Simulation summary

compound; symmetry; system; theory; work function φ [eV]
Sr2NbO4; I4/mmm; (001) surface; r²SCAN; 2.15
tetragonal Ba3Ta2O7; No. 139; (001) face; r²SCAN; 2.47
CaAg3Ga2; Cmmm; (201) surface; r²SCAN; 3.88
tetragonal Li2IrIn8; No. 123; (001) face; r²SCAN; 4.13
Y3Ge4; Cmcm; (010) surface; r²SCAN; 3.19
triclinic Zr6CuO; No. 2; (121) face; r²SCAN; 3.76
rhombohedral VFe6Ge; No. 166; (01-15) face; r²SCAN; 4.16
rhombohedral Sc3Zr2N4; No. 166; (0001) face; r²SCAN; 4.44
TbCuAsH; P4/nmm; (102) surface; r²SCAN; 3.46
tetragonal Ta2Ru; No. 139; (103) face; r²SCAN; 4.56
tetragonal Fe2CoAl; No. 129; (100) face; r²SCAN; 4.81
Sm2Mo2C3; C2/m; (10-1) surface; r²SCAN; 3.93
orthorhombic TaFeAs; No. 62; (111) face; r²SCAN; 4.31
tetragonal Nb4ZnSi; No. 124; (111) face; r²SCAN; 3.95
tetragonal Fe5Co4; No. 139; (110) face; r²SCAN; 4.93
orthorhombic V2NiGa; No. 71; (010) face; r²SCAN; 4.19